tetragonal strontium titanate (I4/mcm), Pd$_\text{Ti}$ center, charge -1, spin 1/2, about C1 symmetry, nucleus: Pd with 6 O at 1.99 to 2.13 Å, part of the defect and with the most spin by DD-PBE0 on HSE06 geometries (remark: transition-metal guests' couplings missed their lab check; some of the distortion may be the host's own; the orbital term is left out, and may be large) -> dipolar ¹⁰⁵Pd hyperfine coupling constant T (A∥ = A$_{iso}$ + 2T) -38.1 MHz